Simulation summary

gas-phase reaction BI → B + I | a collision-limit estimate on ωB97M(2)//PBE0-D3(BJ) (remark: not checked against measurements) | log10 of the upper-bound first-order rate constant (s⁻¹) in the high-pressure limit at 200 °C -20.9 | log10 of the upper-bound first-order rate constant (s⁻¹) in the high-pressure limit at 300 °C -14.6 | log10 of the upper-bound first-order rate constant (s⁻¹) in the high-pressure limit at 400 °C -10.2
gas-phase reaction [WBr5]2 → 2 WBr5 | a collision-limit estimate on ωB97M(2)//PBE0-D3(BJ) (remark: not checked against measurements; a ground state's spin is unsure; spin-orbit coupling is treated only roughly) | log10 of the upper-bound first-order rate constant (s⁻¹) in the high-pressure limit at 200 °C 11.3 | log10 of the upper-bound first-order rate constant (s⁻¹) in the high-pressure limit at 300 °C 12.9